Computed values

## NdS(100) on a LaYO3(100) substrate
r2SCAN+rVV10 results
shortest film–substrate distance: 2.34 Å
dipole potential step across the interface: 0.370 eV

## Ag(100) on a Pb2ZrTiO6(100) [perovskite (110)] substrate, fit 4
r2SCAN+rVV10 results
shortest film–substrate distance: 2.23 Å

## AuZn(110) on a Bi2Se3O10(100) substrate
r2SCAN+rVV10 results
shortest film–substrate distance: 1.88 Å
dipole potential step across the interface: -0.585 eV

## Fm-3m CoSi2(110) on Cmcm NaAlF4(010), fit 2
r2SCAN+rVV10 results
shortest film–substrate distance: 2.94 Å
dipole potential step across the interface: 0.497 eV

## InP(111)A on a Sb2Te3(0001) substrate, fit 2
r2SCAN+rVV10 results
shortest film–substrate distance: 2.45 Å
dipole potential step across the interface: 0.183 eV

## Ta3AlC2(0001) on a Rb2Te(111) substrate
r2SCAN+rVV10 results
shortest film–substrate distance: 2.97 Å
dipole potential step across the interface: 4.28 eV

## Ag(111) on a NaLuS2(10-14) substrate, fit 3
r2SCAN+rVV10 results
shortest film–substrate distance: 2.65 Å
dipole potential step across the interface: 1.14 eV

## Pd(100) on a LaCuO2(01-12) substrate
r2SCAN+rVV10 results
shortest film–substrate distance: 2.16 Å
dipole potential step across the interface: 1.58 eV

## Cmcm NiB(110) on P-62m TaN(10-10), fit 4
r2SCAN+rVV10 results
shortest film–substrate distance: 2.08 Å

## P-3m1 PtTe2(0001) on Cmcm Ta3N5(001)
r2SCAN+rVV10 results
shortest film–substrate distance: 3.03 Å
dipole potential step across the interface: -0.215 eV

## Pd(100) on a Cu2HgSiSe4(010) substrate
r2SCAN+rVV10 results
shortest film–substrate distance: 2.24 Å
dipole potential step across the interface: 0.274 eV

## Pm-3n W(110) on Pm-3m Ca3SnO(110)
r2SCAN+rVV10 results
shortest film–substrate distance: 2.18 Å
dipole potential step across the interface: 2.72 eV

## TaGe2(0001) on a hexagonal CuI(0001)A substrate
r2SCAN+rVV10 results
shortest film–substrate distance: 2.39 Å
dipole potential step across the interface: -0.330 eV

## NaMgAs(001) on a ZnGa2O4(100) substrate
r2SCAN+rVV10 results
shortest film–substrate distance: 2.31 Å
dipole potential step across the interface: -2.35 eV

## Ti(10-10) on a GeSe(100) substrate
r2SCAN+rVV10 results
shortest film–substrate distance: 2.47 Å
dipole potential step across the interface: -0.618 eV

## TmTl(110) on a MgGeN2(010) substrate
r2SCAN+rVV10 results
shortest film–substrate distance: 2.08 Å
dipole potential step across the interface: -0.485 eV

## Mo(110) on a CdTe(110) substrate
r2SCAN+rVV10 results
shortest film–substrate distance: 2.74 Å
dipole potential step across the interface: 0.732 eV

## Ag(110) on a RbErS2(10-14) substrate, fit 3
r2SCAN+rVV10 results
shortest film–substrate distance: 2.64 Å
dipole potential step across the interface: 1.45 eV

## InTe(100) on a Ba2TiO4(001) substrate, fit 2
r2SCAN+rVV10 results
shortest film–substrate distance: 2.09 Å
dipole potential step across the interface: 1.70 eV

## Fm-3m TiN(100) on P4mm BaTiO3(100)
r2SCAN+rVV10 results
shortest film–substrate distance: 1.98 Å
dipole potential step across the interface: -1.41 eV

## AuZn(110) on a Li2CN2(213) substrate
r2SCAN+rVV10 results
shortest film–substrate distance: 2.05 Å
dipole potential step across the interface: 0.993 eV

## HoMg(100) on a Sb2S3(100) substrate
r2SCAN+rVV10 results
shortest film–substrate distance: 2.41 Å
dipole potential step across the interface: -1.76 eV

## Pa-3 PdAs2(100) on Fm-3m NiO(100)
r2SCAN+rVV10 results
shortest film–substrate distance: 2.42 Å
dipole potential step across the interface: 0.572 eV

## ZrS(001) on a BaS(100) substrate
r2SCAN+rVV10 results
shortest film–substrate distance: 2.86 Å
dipole potential step across the interface: 0.735 eV

## ZrAl3(001) on an InVO4(011) substrate
r2SCAN+rVV10 results
shortest film–substrate distance: 1.85 Å
dipole potential step across the interface: -1.00 eV

## GdSb(100) on an OsAs2(101) substrate
r2SCAN+rVV10 results
shortest film–substrate distance: 2.71 Å
dipole potential step across the interface: -0.641 eV

## Ag3Sn(100) on a SrAu2O4(100) substrate
r2SCAN+rVV10 results
shortest film–substrate distance: 2.05 Å
dipole potential step across the interface: -0.874 eV

## Ta(111) on a La2O2Se(0001) substrate
r2SCAN+rVV10 results
shortest film–substrate distance: 2.02 Å
dipole potential step across the interface: 1.65 eV

## Fm-3m Cu(111) on P21/c Ba2Bi2O5(10-1)
r2SCAN+rVV10 results
shortest film–substrate distance: 2.01 Å
dipole potential step across the interface: 2.27 eV

## PrCd(110) on a BeF2(01-11) substrate, fit 2
r2SCAN+rVV10 results
shortest film–substrate distance: 2.39 Å
dipole potential step across the interface: -0.904 eV

## Cu2ZnGeSe4(001) on a SiO2(001) [I-42d] substrate
r2SCAN+rVV10 results
shortest film–substrate distance: 1.93 Å

## Cu(100) on a K3OI(100) substrate
r2SCAN+rVV10 results
shortest film–substrate distance: 1.95 Å
dipole potential step across the interface: 3.57 eV